First-principles data

Task: estimate the MS2 result for Zr6Co4AgAu (I4/mmm) (remark: doubtful: it includes the strain energy of another functional's geometry).
Answer: mixing enthalpy with respect to P4/mmm Zr3Co2Au and P4/mmm Zr3Co2Ag 66.26 meV atom⁻¹